First-principles data

With DFT (r2SCAN), we obtain for monoclinic SrB6O10 (strontium hexaborate) (space group P2_1, no. 4) a density of 3.77 g/cm³, an energy above competing phases of 12 meV/atom and a cohesive energy of 6.69 eV/atom.